DFT results

At the HSE06 + Boltzmann transport with a constant mean free path level, CoSb2 (space group Pnnm) (r2SCAN structure, axes c < a < b) (remark: the same calculation in r2SCAN missed its lab check; so anisotropic that a polycrystal's value can lie far from the mean) shows an apparent carrier conc. n_Hall at 295 K (from magnitude of avg. R_H) of 0.685 ×10²² cm⁻³ and a Hall mobility μ_H at 295 K per nanometer of mean free path of 3.68 cm² V⁻¹ s⁻¹.

At the B2GP-PLYP-D3(BJ)//ωB97X-D3(BJ) level, the gas-phase dissociation MoCl2(NCMe)2 → MoCl(NCMe)2 + Cl (NCMe: acetonitrile) (remark: not checked against measurements) shows a BDE(0 K) of 4.64 eV.